Simulation summary

Within HSE06-D3(BJ)//r²SCAN+rVV10, the reaction GeCl4(g) + H* → GeCl3* + HCl(g) (exchange with a surface group; the two bonds swap partners) at a surface Si atom on H/Si(001)-(2×1) (2.36 nm² cell) (remark: not checked against measurements) is found to have an adsorption energy before reaction (negative if bound) of -0.48 eV, an energy of the separated products relative to the separated reactants of -0.52 eV, a reaction energy to the adsorbed product state, referenced to the separated reactants, before desorption of -0.69 eV and a ΔE_des of the gaseous product of 0.17 eV.

Within rev-vdW-DF2//r²SCAN+rVV10, the etch step (*O)SiF3 + H2S(g) → *OH + SiF3(SH)(g) (H2S breaking the last Si-O back bond; once the site has reacted with 2 HF) on amorphous SiO2 with a surface OH concentration of 4.1 × 10¹⁴ cm⁻² (at the Si that starts bonded to F at 1.56, F at 1.57, F at 1.57 and O at 1.60 Å, whose 1.60 Å bond breaks, 1.45 nm² cell) (remark: not checked against measurements; one patch of a glass that a learned potential made; one site of one small amorphous model; the surface is metastable, as it has a lower form) is found to have a reactant adsorption energy (negative if bound) of -0.42 eV, a ΔE_rxn with reactants and products at infinite separation of 0.79 eV, an energy of the separated products relative to the separated reactants for the best site found of 0.59 eV and an E(adsorbed products) − E(separated reactants) of 0.33 eV.

Within ωB97M-V//r²SCAN+rVV10, the etch step (*Ge)2(*GeF)SiF + HF(g) → (*Ge)2SiF2 + *GeHF (HF breaking the Si-Ge dimer bond) on Si0.5Ge0.5(100) (2×1) reconstruction with one F on each atom of the dimers (at a site where one Si atom starts bonded to F at 1.59, Ge at 2.38, Ge at 2.39, Ge at 2.46 Å, 1.22 nm² cell) (remark: not checked against measurements; one random arrangement of the alloy) is found to have an adsorption energy before reaction (negative if bound) of -0.43 eV and an energy of reaction, separated reactants to product of -1.81 eV.

Within RPBE//r²SCAN+rVV10, the reaction Hf(NMe2)4 → Hf(NMe2)3* + NMe2* (dissociative adsorption) on clean GaAs(110) (1.35 nm² cell) (remark: not checked against measurements) is found to have an adsorption energy before reaction (negative if bound) of 0.86 eV, a product energy referenced to the separated reactants of 0.94 eV and an E(product, best site found) − E(separated reactants) of 1.07 eV.

The reaction N-SiH2Cl* + NH2 → N-SiHCl* + NH3 (hydrogen abstraction by a radical; following N-H* + SiH2Cl2 → N-SiH2Cl* + HCl; the grafted Si is bonded to one NH of the surface) on NH2/NH-terminated β-Si3N4(0001) (6.0 and 6.0 nm⁻², respectively) (1.50 nm² cell) was studied in HSE06-D3(BJ)//r²SCAN+rVV10 (remark: not checked against measurements; no other adsorption site was searched), where its reactant adsorption energy (negative if bound) equals -0.22 eV.

The reaction Zn(C2H5)2(g) → ZnC2H5* + C2H5* (dissociative adsorption; ZnC2H5 goes to the P atom and C2H5 to the In atom) at the two atoms of one dimer (bare In and bare P) on adsorbate-free InP(001) in the 2×4 mixed-dimer structure (2.77 nm² cell) was studied in r²SCAN+rVV10 (remark: not checked against measurements), where its adsorption energy before reaction (negative if bound) equals -0.73 eV and its product energy referenced to the separated reactants equals -1.38 eV.